formula  case  theory  remark  result
restructured, hydroxylated h-La2O3(0001) surface bearing OH, after OH-to-Br exchange at 5.0 sites per nm²  reaction OH(surface) + HBr(g) → Br(surface) + H2O(g), A = 1.20 nm² per surface cell  r2SCAN+rVV10  not checked against measurements; a rebuilt layer, which a real surface needn't reach  mean differential reaction energy over the range from zero to this coverage -1.03 eV; avg. reaction energy, initial coverage 2.5 nm⁻², final coverage as stated -0.73 eV
O-covered Ir(111) at a coverage of 15.7 O atoms/nm², starting from the clean surface  reaction H2O(g) → O(surface) + H2(g), A = 0.76 nm² per surface cell  rev-vdW-DF2//r2SCAN+rVV10  r2SCAN+rVV10 missed its lab check; a rebuilt layer, which a real surface needn't reach  mean differential reaction energy over the range from zero to this coverage 1.20 eV
4H-SiC(11-20) with 3.7 Br per nm² adsorbed onto the initially bare surface  reaction HBr(g) → Br(surface) + 1/2 H2(g), A = 1.07 nm² per surface cell  r2SCAN+rVV10  this method missed its lab check on metals  mean differential reaction energy over the range from zero to this coverage -1.48 eV
reconstructed bare β-Si3N4(0001) after substitution of Br for N (4.0 N sites per nm², 3 Br per site)  reaction N(surface) + 3 HBr(g) → 3 Br(surface) + NH3(g), A = 1.50 nm² per surface cell  RPBE//r2SCAN+rVV10  not checked against measurements; a rebuilt layer, which a real surface needn't reach; its edge-sharing tetrahedra may be unusually reactive  mean differential reaction energy over the range from zero to this coverage -1.84 eV; avg. reaction energy, initial coverage 2.7 nm⁻², final coverage as stated 1.57 eV
CoSi2(111) with an Si-Co-Si surface trilayer, originally bare, with an adsorbed Cl density of 0.9 atoms nm⁻²  reaction 1/2 Cl2(g) → Cl(surface), A = 1.10 nm² per surface cell  rev-vdW-DF2//r2SCAN+rVV10  not checked against measurements  mean differential reaction energy over the range from zero to this coverage -1.85 eV
Cl/GaN(10-10) with 2.0 Cl atoms nm⁻² adsorbed on the originally clean surface  reaction HCl(g) → Cl(surface) + 1/2 H2(g), A = 0.99 nm² per surface cell  RPBE//r2SCAN+rVV10  not checked against measurements  mean differential reaction energy over the range from zero to this coverage -0.25 eV
S-covered Mo(211) at a coverage of 4.1 S atoms/nm², starting from the clean surface  reaction S(g) → S(surface), A = 0.97 nm² per surface cell  RPBE//r2SCAN+rVV10  r2SCAN+rVV10 missed its lab check; r2SCAN+rVV10's magnetism here may be an artefact  mean differential reaction energy over the range from zero to this coverage -5.44 eV
Br-covered Nb(110) at a coverage of 4.3 Br atoms/nm², starting from the clean surface  reaction Br(g) → Br(surface), A = 0.92 nm² per surface cell  r2SCAN+rVV10  this method missed its lab check  mean differential reaction energy over the range from zero to this coverage -4.67 eV
S/ZrN(100) with 9.5 S atoms nm⁻² adsorbed on the originally clean surface  reaction 1/2 S2(g) → S(surface), A = 0.84 nm² per surface cell  r2SCAN+rVV10  not checked against measurements; a rebuilt layer, which a real surface needn't reach; the slab may be too thin  mean differential reaction energy over the range from zero to this coverage -2.42 eV; avg. reaction energy, initial coverage 7.2 nm⁻², final coverage as stated -1.86 eV
Br-covered W(110) at a coverage of 10.6 Br atoms/nm², starting from the clean surface  reaction Br(g) → Br(surface), A = 0.85 nm² per surface cell  r2SCAN+rVV10  this method missed its lab check  mean differential reaction energy over the range from zero to this coverage -3.32 eV
Si0.5Ge0.5(100)-p(2×2) buckled dimers + 13.1 O/nm² (adsorbed on the bare surface)  reaction O(g) → O(surface), A = 1.23 nm² per surface cell  rev-vdW-DF2//r2SCAN+rVV10  r2SCAN+rVV10 missed its lab check on metals; a rebuilt layer, which a real surface needn't reach; one random arrangement of the alloy  mean differential reaction energy over the range from zero to this coverage -7.08 eV
initially bare rutile SnO2(110), after replacing 4.7 O per nm² by 2 F each  reaction O(surface) + 2 HF(g) → 2 F(surface) + H2O(g), 1.29 nm² cell  (RPA+rSE)@PBEsol//r2SCAN+rVV10  not checked against measurements; sensitive to the slab's thickness  mean differential reaction energy over the range from zero to this coverage -1.65 eV
Ge(110) with a full top-site H termination (one H per top Ge atom) after adsorbing 4.4 HCl per nm²  reaction HCl(g) → HCl(surface, split or whole), A = 1.36 nm² per surface cell  rev-vdW-DF2//r2SCAN+rVV10  r2SCAN+rVV10 missed its lab check on metals; a rebuilt layer, which a real surface needn't reach  mean differential reaction energy over the range from zero to this coverage -0.23 eV; avg. reaction energy, initial coverage 2.9 nm⁻², final coverage as stated -0.20 eV
rearranged form of fluorinated α-Al2O3(1-102), with terminal F and bridging F, after replacing 2.5 O per nm² by 2 F each  reaction O(surface) + F2(g) → 2 F(surface) + 1/2 O2(g), 1.22 nm² cell  r2SCAN+rVV10  not checked against measurements; a rebuilt layer, which a real surface needn't reach  mean differential reaction energy over the range from zero to this coverage -5.03 eV
O-covered Ag(111) at a coverage of 27.8 O atoms/nm², starting from the clean surface  reaction 1/2 O2(g) → O(surface), A = 0.86 nm² per surface cell  r2SCAN+rVV10  this method missed its lab check; a rebuilt layer, which a real surface needn't reach; the slab may be too thin  mean differential reaction energy over the range from zero to this coverage -0.41 eV; avg. reaction energy, initial coverage 20.9 nm⁻², final coverage as stated -0.17 eV
reconstructed hydroxylated tetragonal SrTiO3(001), SrO-terminated, with OH bridging two Sr and lattice OH, after replacing 5.0 OH per nm² by F  reaction OH(surface) + HF(g) → F(surface) + H2O(g), A = 1.21 nm² per surface cell  HSE06//r2SCAN+rVV10  not checked against measurements  mean differential reaction energy over the range from zero to this coverage -0.69 eV; avg. reaction energy, initial coverage 3.3 nm⁻², final coverage as stated -0.50 eV